Computed values

V3Pd2Pt (P4/mmm), +2.4% uniaxial strain along [110] by r2SCAN → strain averaged over the two transverse directions -0.870 %